According to r2SCAN+rVV10, a Se vacancy with added F near the interface of amorphous Al2O3 on monolayer WSe2 (distance to interface 1 = 1.6 Å, in 1L-WSe2) (remark: one site in one model; shallow levels aren't counted; includes a wider rearrangement of the stack) has a stable charge q (E_F at the ML WSe2 VBM) of 1 e and an energetically most favourable defect charge with the Fermi level at the CB edge of a single WSe2 layer of -2 e.